First-principles data

We ran PBEsol + Landauer transport on a layer of chlorine (7.1 atoms/nm²) sandwiched between two (110) surfaces of C11b-type WSi$_{2}$ (listed from the bottom up, close-packed rows parallel) (remark: the same calculation in r2SCAN missed its lab check on sharp joins of pure metals; an idealized interface; sensitive to the cell, as the crystal has few channels) and found that its specific resistance is 9.61 fΩ m², its mean electron reflection probability is 56.9 % and its Landauer conductance per area is 0.05918 ×10¹⁵ S/m². We ran HISS + transition-state theory with a kT/h prefactor on an O vacancy near the interface of amorphous Al$_{2}$O$_{3}$ on the (001) surface of bixbyite In$_{2}$O$_{3}$ (0.0 Å into the bixbyite In2O3 from interface 1, total charge +2, reaction: H in the O vacancy + H on a nearby anion → the vacancy + H2) (remark: one path at one site in one model; not checked against measurements) and found that its log10 of the zero-point-corrected forward rate per second (at 125 °C) is -3.6, its log10 of the zero-point-corrected forward rate per second (at 400 °C) is 3.4, its log10 of the zero-point-corrected reverse rate per second (at 125 °C) is 10.8 and its log10 of the zero-point-corrected reverse rate per second (at 400 °C) is 11.9. When the gas-phase dissociative ionization e⁻ + HCOCl → HCO + Cl⁺ + 2 e⁻ is calculated with B2GP-PLYP-D3(BJ)//ωB97X-D3(BJ) (remark: not checked against measurements), the thermochemical threshold energy at 0 K is 16.31 eV. We ran r2SCAN+rVV10 on the band of the antisymmetric Mo-O stretch of O bonded to three Mo (the higher in wavenumber of 2 such; 8 modes per cell) on Mo(110), with half a layer of O in threefold hollows (2×1) (1.1 nm² cell) (remark: such values missed their lab check in r2SCAN+rVV10) and found that its harmonic wavenumber (intensity-weighted mean) is 452 cm-1. When the tin–lanthanum neutral-atom pair in isolation (lowest electronic state found, classical scattering by the repulsive part of the potential, by centre-of-mass energy) is calculated with scalar-relativistic LDA (remark: not checked against measurements), the momentum-transfer cross section (at 100 eV) is 5.97 Å², the momentum-transfer cross section (at 300 eV) is 3.73 Å², the momentum-transfer cross section (at 1000 eV) is 2.09 Å² and the momentum-transfer cross section (at 3000 eV) is 1.12 Å². We ran LAK on r2SCAN geometries on an O atom (bonded to 1 Ga and 2 Zn; 3.25 Å from the defect) at an O vacancy (charge +2; the missing O was bonded to 1 In, 1 Ga and 1 Zn; nearest metals In at 2.2 Å, Ga at 2.4 Å, Zn at 2.7 Å, Zn at 2.8 Å and In at 3.2 Å) in non-crystalline InGaZnO$_{4}$ (remark: such values missed their lab check; a learned potential made the glass) and found that its quadrupole coupling C_Q of ¹⁷O is 3.97 MHz. We ran r2SCAN+rVV10 on a free-standing (001) film of 6 cation layers cut from polar orthorhombic (Pca21) HfO2 (polar axis c, with 2 × (F⁻ added on the positive face and O replaced by F on the negative face) per 26 Å² cell, faces named by its polarization as cut) (remark: not checked against measurements; the film left that phase as it relaxed, and what it became depends on the search; the k-mesh can miss a band edge) and found that its ionisation energy (polarization's positive face) is 7.56 eV, its ionisation energy (polarization's negative face) is 7.56 eV, its electron affinity (polarization's positive face) is 3.02 eV, its electron affinity (polarization's negative face) is 3.02 eV and its calculated band gap (counting any surface states) is 4.54 eV. When Se-substitutional Bi in freestanding ML 2H-WSe$_{2}$ is calculated with r2SCAN+rVV10, the most stable charge with Fermi level in mid gap is -1 e. We ran GGA-PBEsol on polar orthorhombic (Pca21) Hf0.5Zr0.5O2 with La on 6.25% of the cation sites and compensating vacancies on 1.56% of the O sites (clamped to the polar phase's (111) plane at 0% biaxial strain, in its own lowest orientation, one quasi-random Hf15Zr15La2O63 cell) (remark: not checked against measurements) and found that its shortest edge of the pseudocubic cell is 5.063 Å, its middle edge of the pseudocubic cell is 5.107 Å and its longest edge of the pseudocubic cell is 5.267 Å. When an isolated pair of neutral Cd and Ba atoms (lowest electronic state found) is calculated with scalar-relativistic r2SCAN, the energy of the next electron configuration found above the lowest (3 Å apart) is 0.36 eV, the energy of the next electron configuration found above the lowest (3.25 Å apart) is 0.05 eV and the energy of the next electron configuration found above the lowest (3.5 Å apart) is 0.11 eV. When argon diffusing interstitially in titanium mononitride in Fm$\bar{3}$m (at rest Ar takes a site of N and pushes that atom out) is calculated with PBEsol on rescaled r2SCAN geometries (remark: not checked against measurements; the small cell strains the interstitial, raising its energy; the small cell strains the saddle, raising its energy), the migration barrier for diffusion in three dimensions (without zero-point energy) is 1.77 eV and the migration barrier for diffusion in three dimensions (with zero-point energy from r2SCAN) is 1.77 eV. We ran ωB97M-V//ωB97X-D3(BJ) on the gas-phase dissociation ZrPhCl3⁺ → ZrCl3⁺ + Ph (remark: not checked against measurements) and found that its dissociation energy at 0 K is 2.39 eV. When an As atom (bonded to 2 Ga at 2.48 Å and 2 In at 2.63 to 2.70 Å; 3.6 Å from the defect's centre; 4.0 Å into the In0.5Ga0.5As from the interface) at O on As's site with added H (charge 0; 4.4 Å into the In0.5Ga0.5As from the interface) in a stack of Al2O3 on As-terminated In0.5Ga0.5As(001) is calculated with PBEsol ΔSCF on HSE06 geometries (remark: atoms' shifts narrowly missed their lab check; one small model of the interface; the alloy is an ordered stand-in), the core-level As 3d binding-energy shift (relative to the same atom without the defect) is 0.01 eV, the initial-state part of the As 3d shift (relative to the same atom without the defect) is 0.03 eV and the final-state (screening) part of the As 3d shift (relative to the same atom without the defect) is -0.02 eV. When the gas-phase reaction [LaI3]2 → 2 LaI3 is calculated with r2SCAN-D4//PBE0-D3(BJ) (remark: not checked against measurements), the dissociation enthalpy at 298 K is 182.0 kJ/mol. When the tin–gold neutral-atom pair in isolation (lowest electronic state found, classical scattering by the repulsive part of the potential, by centre-of-mass energy) is calculated with scalar-relativistic r2SCAN (remark: not checked against measurements), the momentum-transfer cross section (at 100 eV) is 5.75 Å², the momentum-transfer cross section (at 300 eV) is 3.82 Å², the momentum-transfer cross section (at 1000 eV) is 2.20 Å² and the momentum-transfer cross section (at 3000 eV) is 1.24 Å². When an In atom (bonded to 6 O at 2.09 to 2.32 Å) in amorphous multicomponent oxide with In, Ga and Zn cations in a mole ratio of 3:1:2 (defect-free, quenched sample 5) is calculated with HSE06 on r2SCAN geometries (remark: such values missed their lab check, which had only other elements; a learned potential made the glass), the quadrupole coupling C_Q of ¹¹⁵In is -281 MHz. We ran r2SCAN+rVV10 on the reaction Et* + H* → C2H6 (ligand's removal by adsorbed hydrogen; following C2H6 → Et* + H*) on bare Rh(111) (0.99 nm² cell) (remark: r2SCAN+rVV10's magnetism here may be an artefact) and found that its zero-point correction to the activation barrier is 0.02 eV and its zero-point correction to the reaction energy (to the separated products) is 0.18 eV. When the gas-phase reaction AsH2(vinyl) → AsH + C2H4 is calculated with transition-state theory on ωB97M(2)//PBE0-D3(BJ) (remark: not checked against measurements; the products need a change of spin), the log10 of the high-pressure rate constant in s⁻¹ (200 °C) is -7.6, the log10 of the high-pressure rate constant in s⁻¹ (300 °C) is -3.9 and the log10 of the high-pressure rate constant in s⁻¹ (400 °C) is -1.3. We ran HSEsol on the (Cu$_{\mathrm{i}}$–C$_{\mathrm{Si}}$) defect complex in alpha-quartz silicon dioxide in P3$_{2}$21 (in its lowest form at each charge) (remark: the supercell may bias an open shell's anisotropy; not checked against measurements) and found that its lowest principal value of the elastic dipole (positive if it expands the crystal) (charge +2, Fermi level at the valence band top) is -8.8 eV, its middle principal value of the elastic dipole (positive if it expands the crystal) (charge +2, Fermi level at the valence band top) is -6.3 eV and its highest principal value of the elastic dipole (positive if it expands the crystal) (charge +2, Fermi level at the valence band top) is 6.3 eV. When wolfram in Im$\bar{3}$m (in tension along [210], other stresses relaxed) is calculated with r²SCAN, the true tensile stress (at 1% tensile strain) is 4.26 GPa, the true tensile stress (at 2.5% tensile strain) is 10.2 GPa, the true tensile stress (at 5% tensile strain) is 18.9 GPa, the true tensile stress (at 7.5% tensile strain) is 25.8 GPa, the true tensile stress (at 10% tensile strain) is 30.4 GPa and the true tensile stress (at 12.5% tensile strain) is 32.4 GPa. We ran GGA-PBEsol on randomly distributed Si vacancies in vanadium disilicide in P6$_{2}$22 (12.2 per 100 lattice sites, or 18% of the Si sites) (remark: the lattice partly rebuilt itself on relaxing; a cell changed shape, which a film might not allow) and found that its root-mean-square displacement of the atoms from their lattice sites is 0.37 Å and its largest principal strain against the perfect crystal at equal volume (in any cell, uncertain by up to 2 points) is 5.8 %. We ran ωB97M-V//r2SCAN+rVV10 on EtSH adsorbed on hydroxylated β-Ga2O3(010), with 5.8 terminal OH and 5.8 bridging OH per nm² (coverage 0.73 per nm², intact) (remark: not checked against measurements) and found that its adsorption energy (negative if bound) is -0.81 eV. We ran r2SCAN+rVV10 on an unsupported ultrathin film of alpha-phase Al$_{2}$O$_{3}$ (corundum, R$\bar{3}$c) consisting of 7 cation layers parallel to (01$\bar{1}$2) (indexed on a 4.8 × 4.8 × 13.0 Å cell, bare) (remark: not checked against measurements) and found that its mean cation Bader charge in cation layer 1 (counted from the face with the higher vacuum level) is 2.48 e, its mean cation Bader charge in cation layer 2 (counted from the face with the higher vacuum level) is 2.52 e, its mean cation Bader charge in cation layer 3 (counted from the face with the higher vacuum level) is 2.52 e, its mean cation Bader charge in cation layer 4 (counted from the face with the higher vacuum level) is 2.52 e, its mean cation Bader charge in cation layer 5 (counted from the face with the higher vacuum level) is 2.52 e and its mean cation Bader charge in cation layer 6 (counted from the face with the higher vacuum level) is 2.51 e. When an O atom (bonded to 2 In and 1 Ga; 3.91 Å from the defect) at interstitial H (charge +1; as a hydroxyl; nearest metals Ga at 2.4 Å, In at 2.7 Å, In at 2.8 Å, Ga at 3.1 Å and Ga at 3.3 Å) in amorphous In-Ga oxide (In:Ga = 1:1) is calculated with r²SCAN (remark: such values missed their lab check; a learned potential made the glass), the quadrupole coupling C_Q of ¹⁷O is 4.93 MHz and the field-gradient asymmetry η is 0.49. When a Sn$_{\mathrm{Al}}$ center in aluminium nitride (charge +1, no free-carrier scattering, 1e20 defects/cm³, averaged over directions) is calculated with r2SCAN + T-matrix and Boltzmann transport (remark: this method missed its lab check on dopants that give free carriers), the lattice thermal conductivity at 300 K (with only the defect's mass change) is 142 W/(m K). We ran r²SCAN on Pt on Si's site in zinc-blende SiGe in F-43m (an ordered alloy, net spin 1 μB at charge +1 and 2 μB at charge 0) (remark: the same atoms are lower as another defect; the spin is unsure; such values missed their lab check) and found that its relaxation energy (charge +1, from the geometry of charge 0) is 0.04 eV, its Huang Rhys factor (charge +1, from the geometry of charge 0) is 3.5, its effective phonon energy (charge +1, along the +1/0 configuration coordinate) is 13 meV, its relaxation energy (charge 0, from the geometry of charge +1) is 0.05 eV, its Huang Rhys factor (charge 0, from the geometry of charge +1) is 3.8 and its effective phonon energy (charge 0, along the +1/0 configuration coordinate) is 14 meV. We ran PBEsol + Boltzmann transport with a constant mean free path on CaAg$_{2}$Ge$_{2}$ in I4/mmm (r2SCAN structure) (remark: the same calculation in r2SCAN missed its lab check; the mean Hall coefficient's sign depends on the scattering that is assumed) and found that its ordinary weak-field Hall coefficient at 295 K (negative if electron-like) (field along a) is 0.492 ×10⁻¹⁰ m³/C, its ordinary weak-field Hall coefficient at 295 K (negative if electron-like) (field along c) is 0.110 ×10⁻¹⁰ m³/C and its ordinary weak-field Hall coefficient at 295 K (negative if electron-like) (averaged over directions) is 0.365 ×10⁻¹⁰ m³/C. When the aqueous cleavage of the Si-Si bond of SiH(OSiH3)2-SiH3 (a cluster model of silicon's native oxide) by F⁻ (3 further explicit waters, etchant at 1 mol/L, associative path) is calculated with r2SCAN-D4/SMD//B3LYP-D4 (remark: this method missed its lab check; B3LYP-D4 and ωB97M-V disagree, so the saddle may be misplaced), the Gibbs energy barrier at 25 °C (largest rise from the reactants or any minimum reached first) is 55.6 kJ/mol and the log10 of the Eyring rate per bond in s⁻¹ (25 °C, 1 mol/L of etchant) is 3.0. We ran r2SCAN+rVV10 on Me2AlCl on H-terminated Si(111) (one H per top-layer Si atom) (coverage 0.87 per nm², intact) (remark: not checked against measurements) and found that its adsorption energy (against half a free [AlMe2Cl]2 molecule) is 0.28 eV. We ran rev-vdW-DF2 on CrB-type niobium monoboride (remark: not checked against measurements) and found that its harmonic enthalpy of formation at 298 K is -0.805 eV/atom. We ran scalar-relativistic CCSD(T) on the nitrogen–osmium neutral-atom pair in isolation (lowest electronic state found, relative to the separate atoms) (remark: not checked against measurements; lacks spin-orbit coupling, which matters here) and found that its interaction energy (1.4 Å apart) is -3.336 eV and its interaction energy (1.5 Å apart) is -5.125 eV. We ran r2SCAN+rVV10 on HfCp2Cl2 adsorbed on Ru(0001), with a full layer of H in fcc hollows (coverage 0.99 per nm², intact) and found that its deformation energy of the surface is 0.00 eV, its deformation energy of the adsorbate is 0.02 eV, its interaction energy of the deformed adsorbate and surface is -0.74 eV and its nonlocal dispersion term of the adsorption energy is -0.62 eV.